Simulation summary

Within DFT-HSE06, the complex formed by oxygen-site nitrogen and germanium-site yttrium in hexagonal GeO2 (charge 0, spin 1, about C1 symmetry, nucleus: Ge with 3 O at 1.74 Å and 1 N at 1.87 Å, 1.87 Å from the atom with the most spin) (remark: the isotropic part lacks core polarization) is found to have a ⁷³Ge Fermi contact hyperfine interaction of 21.3 MHz and a ⁷³Ge axial hyperfine parameter b (defined by A∥ = a + 2b) of 0.60 MHz.

Within PBEsol on HSE06 geometries, ruthenium on a lattice site in Ge (at the measured lattice, charge -1, spin 1/2, about C3v symmetry, nucleus: Ge with 4 Ge at 2.44 to 2.45 Å, 10.16 Å from the atom with the most spin, mean of 3 alike) (remark: sensitive to the k-mesh; the isotropic part lacks core polarization) is found to have a ⁷³Ge Fermi contact hyperfine interaction of -7.88 MHz and a ⁷³Ge axial hyperfine parameter b (defined by A∥ = a + 2b) of -0.23 MHz.